Computed values

rVV10 predicts that a sheet of Sc2Se3 in R-3m (1 layer) has a CBM depth below vacuum of 4.95 eV.

PET-OMat-S (machine-learned potential) gives Ga3SiCN3 in No. 6 an atomic volume of 11.3 Å3/atom.

LDA gives the neutral Vac(F) defect (next to 2 Ca) in CaCs4F5 in No. 87 (relative to the pure elements, supercell of 30 atoms) (remark: doubtful: it includes the strain energy of another functional's geometry) a defect formation energy of 6.94 eV.

r2SCAN gives the neutral Vac(Ti) defect (14-fold site) in Ga2CoTi6 in No. 189 (relative to the pure elements, supercell of 27 atoms) a defect formation energy of 2.96 eV.

HSE06 gives the neutral Vac(W) defect (next to 6 Nb and 2 W) in W5Nb3 in No. 229 (32-atom simulation cell) a DOS within ~0.4 eV of E_F of 0.529 states/eV per atom.

PBEsol gives ordered AgTe1.5S0.5 in No. 9 (remark: doubtful) a K_0 of 54 GPa.

PBEsol gives the (11-20) surface of Ti2FeCoSb2 in R3m (4.1 Å film) a surface energy per unit area of 1.71 J m⁻².

PBEsol gives the (100) surface plane of GaCo4Mn3 in No. 139 (4.0 Å slab) a WF of 4.59 eV.

r²SCAN+D3(BJ) gives the As(Zn) defect in monoclinic MoZnO4 (1/4 substitution) a M_tot per cell of 1 μB.

PBEsol+DMFT gives the Ni(Cu) defect in AlCuTe2 in No. 122 (1/8 substitution) a long-time d-shell moment in the paramagnet (maximum over sites) of 0.920 μB and a max. d-shell μ_inst of 1.039 μB.

LDA gives GaInAsSb in No. 24 a calculated energy gap between occupied and unoccupied states of 0.025 eV.

HSEsol predicts that the neutral Vac(Al) defect (next to 8 Fe and 2 Ga) in ordered Fe5Ga0.5Al2.5 in No. 5 (32-atom simulation cell) has a DOS within ~0.4 eV of E_F of 0.366 states/eV per atom, a spin polarization near E_F of -37.94 %, a M_tot per cell of 51.5 μB and a max. atomic spin moment m_s of 2.932 μB.

r2SCAN predicts that the (0001) surface of Sc6Sn2O in P-3m1 (5.1 Å film) has a DOS within ~0.2 eV of E_F of 1.111 states/eV per atom.

PET-OMat-S (machine-learned potential) gives BiInCs2I6 in No. 148 a formation energy from the elements of -1.06 eV/atom.

r2SCAN gives Al2AgCuPtRhTi2 in No. 82 a DOS within ~0.4 eV of E_F of 0.537 states/eV per atom and an energy of mixing ΔE_mix (reference states: Ti2RhPtCu2Al2 and Ti2RhPtAg2Al2, both in space group P-4m2) of 2.665 meV atom⁻¹.

RS-DDH gives the neutral Vac(Se) defect (next to 3 Mo) in MoW3Se4Te4 in No. 187 (48-atom simulation cell) (remark: doubtful: the moment doesn't fit the electron count, so bands are partly filled on this k-mesh) a calculated energy gap between occupied and unoccupied states of 0.000 eV, a M_tot per cell of 1 μB and a max. atomic spin moment m_s of 0.268 μB.

r2SCAN predicts that the (010) surface plane of Sc3P2 in No. 62 (3.7 Å slab) has a surface energy per unit area of 1.63 J m⁻².

MS1 gives B4As3P in P63mc a calculated band gap of 1.44 eV.

r²SCAN+rVV10 predicts that the Co(Ru) defect (site 4 of 9) in Ir5Ru9 in No. 156 (11.1% Co-doped) (remark: doubtful) has a M_tot per cell of 1.967 μB.

r2SCAN gives a freestanding sheet of SnTiHfS6 in No. 8 (thickness 1 layer) a CBM depth below vacuum of 5.67 eV.

HSEsol gives the (110) surface plane of Ni5FeMn4 in No. 12 (7.7 Å slab) a DOS within ~0.2 eV of E_F of 0.168 states/eV per atom, a spin polarization near E_F of 41.13 % and a max. atomic spin moment m_s of 4.196 μB.

LDA gives a freestanding sheet of ZnSn2O3 in No. 59 (thickness 1 layer) a CBM depth below vacuum of 2.74 eV.

HSE06+D3 predicts that a freestanding sheet of Sn2ZrSe6 in No. 148 (thickness 1 layer) has an average nearest-neighbor distance of 2.702 Å, a thickness d from the bottommost to the topmost atom of 3.135 Å and a lattice parameter a of 6.615 Å.

When Al13Ba7 (P-3m1) is measured, a = 6.099 Å (trigonal, listed as BaAl2, stoichiometry later revised to Al13Ba7). r2SCAN predicts that Al13Ba7 in No. 164 has a lattice parameter a of 6.042 Å and a unit-cell parameter c of 17.25 Å.